Simulation summary

C_i near SiO<sub>2</sub> on polar-face 4H-SiC (model 3), 5.4 Å inside 4H-SiC at interface 2 with SiO<sub>2</sub> (C face, (000-1)), bonds to 1 C plus 2 Si in the +2 charge state and to 4 Si in the -2 charge state by TASK (remark: one site in one model; the same calculation in HSE06 missed its lab check) -> Hubbard U of the defect level, U_eff, with q = +1 as the middle charge state 0.66 eV, Hubbard U of the defect level, U_eff, with q = 0 as the middle charge state 1.14 eV